First-principles data

According to DD-RSH-CAM, substitutional Re on the In site (Re_In) in zincblende InP (F-43m) has a r_min(Re–P), charge state q = +2 of 2.30 Å, a distance of the Re atom from the lattice site, charge +2 of 0.05 Å, a r_min(Re–P), charge state q = +1 of 2.31 Å, a distance of the Re atom from the lattice site, charge +1 of 0.04 Å, a r_min(Re–P), charge state q = 0 of 2.31 Å and a distance of the Re atom from the lattice site, charge 0 of 0.03 Å.
At the PBEsol on HSE06 geometries level, an O vacancy with added N (charge +3; spin moment 2 μB; 0.2 Å into the amorphous InGaZnO4 from the interface; nearest its centre are N at 0.0 Å, O at 1.2 Å and In at 2.3 Å) in a stack of SiO2 on InGaZnO4 (both amorphous) (remark: atoms' shifts narrowly missed their lab check; one small model of the interface; includes a wider rearrangement of the stack; atoms move off their sites) shows a defect-induced initial-state O 1s CLS of a single atom at 1.2 Å from the centre of the defect of 2.81 eV, a defect-induced initial-state In 3d CLS of a single atom at 2.3 Å from the centre of the defect of 0.78 eV, a defect-induced initial-state In 3d CLS of a single atom at 2.4 Å from the centre of the defect of 0.69 eV, a defect-induced initial-state O 1s CLS of a single atom at 2.8 Å from the centre of the defect of 0.52 eV, a defect-induced initial-state O 1s CLS of a single atom at 3.0 Å from the centre of the defect of 0.81 eV and a defect-induced initial-state O 1s CLS of a single atom at 3.1 Å from the centre of the defect of 0.70 eV.